compound & space group & system & method & remark & result & expt. \\
\hline
Sc2O2Se & I4/mmm & V_Sc^{0} defect, 45 atoms per supercell, pure elements as reference & PET-OMat-S (machine-learned potential) & - & formation enthalpy 8.0 eV & - \\
2H-tungsten disulfide & - & two-dimensional (2D) nanosheet, 1 monolayer & vdW-DF2 & - & computed minimum direct band gap 1.582 eV & bulk WS2 (P63/mmc): smallest direct gap 1.98 eV (300 K, A exciton transition energy, exciton binding not added) \\
MoTaS4 & P-6m2 & neutral Ta-on-Mo antisite, 24-atom cell & PBE & - & density of electronic states g(E) within roughly 0.4 eV on either side of the Fermi level 0.442 states/eV per atom & - \\
Mn2PtNi5 & P4/mmm & V_Ni^{0} defect (next to 4 Mn and 8 Ni), cell size N_atoms = 32 & PBEsol & - & density of electronic states g(E) within roughly 0.4 eV on either side of the Fermi level 1.029 states/eV per atom; spin polarization P close to the Fermi level 13.19 %; net spin magnetization integrated over the cell 36.62 μ_B; largest on-site spin moment 3.191 μ_B & - \\
BaCl2 & P-62m & (10-10) surface, 6.9 Å film & PBEsol & - & E_vac − E_VBM 7.5 eV & - \\
(1 1 0) PtNiSi2 surface & Pmc2_1 & film 8.8 angstroms in thickness & LDA & - & surface formation energy 1.7 J/m2 & - \\
indium monotelluride & R3m & two-dimensional (2D) nanosheet, number of layers: 2 & r²SCAN & - & E_vac − E_VBM 5.2 eV & - \\
Cd3SeTe2 & C2 & V_Se^{0} defect, 24 atoms per supercell, pure elements as reference & PBEsol & - & formation enthalpy 2.1 eV & - \\
(0 0 1) oP10-iron tetraboride surface & - & film 6.0 angstroms in thickness & LDA & doubtful: it includes the strain energy of another functional's geometry & surface formation energy 2.8 J/m2 & - \\
phenacite-type germanium nitride & - & - & PET-MAD-S 1.6 (machine-learned potential) & - & atomic volume 12 A^3/atom & - \\
W3S4Se2 & Cm & - & RPBE & - & effective mass of electrons 0.54 m0 & - \\
MgCu2O3 & Pmmn & (010) surface, 9.5 Å film & PBE & - & density of electronic states g(E) within roughly 0.2 eV on either side of the Fermi level 0.443 states/eV per atom; largest on-site spin moment 0.321 μ_B & - \\
(11-20) InGaSb2 surface & P3m1 & film 4.5 angstroms in thickness & PBEsol & - & E_vac − E_VBM 5.1 eV & - \\
(0 0 1) Ni3Bi4 surface & C2/m & film 5.4 angstroms in thickness & PBEsol & - & WF 4.0 eV & - \\
Hg5SSe4 & R3m & - & WC & - & computed Eg 0.0 eV & - \\
(1 1 0) aluminum arsenide surface & - & film 10.1 angstroms in thickness & HSE06@PBE & - & E_vac − E_VBM 5.7 eV & AlAs (F-43m): ionisation energy 6 eV \\
(11-20) Mn2SbBi surface & P-6m2 & film 6.3 angstroms in thickness & PBE & - & surface formation energy 0.9 J/m2 & - \\
AuSbS2 & P4mm & two-dimensional (2D) nanosheet, 1 monolayer & PET-MAD-S 1.6 (machine-learned potential) & doubtful: it includes the strain energy of another functional's geometry & formation energy per atom 0.1 eV per atom & - \\
(0001) hexagonal lanthanum oxide surface & P-3m1 & film 6.0 angstroms in thickness & PBEsol & - & electron affinity (EA) 1.7 eV & La2O3 (P-3m1): electron affinity 1.9 eV \\
(1 0 0) Zn2SeS surface & Pmn2_1 & film 7.8 angstroms in thickness & PBE+U & doubtful: it includes the strain energy of another functional's geometry & surface formation energy 0.3 J/m2 & - \\
quartz (silica) & P3_221 & (0001) face, film 9.1 angstroms in thickness & HSE06@PBE & - & E_vac − E_VBM 9.8 eV & SiO2 (amorphous): ionisation energy 9.4 eV \\
(1 0 0) Zn4Se2TeS surface & I-42m & film 11.4 angstroms in thickness & PET-OMAD-S (machine-learned potential) & - & surface formation energy 0.8 J/m2 & - \\
(1 0 0) SrPtGe3 surface & I4mm & film 9.0 angstroms in thickness & PBEsol & doubtful & density of electronic states g(E) within roughly 0.2 eV on either side of the Fermi level 0.353 states/eV per atom & - \\
IrCuAl3 & P3m1 & (11-20) surface, 4.2 Å film & PBE & - & mean NN distance 2.493 Å; extent of the slab's atomic coordinates along the surface normal 2.220 Å; minimum distance between any two atoms 2.469 Å & - \\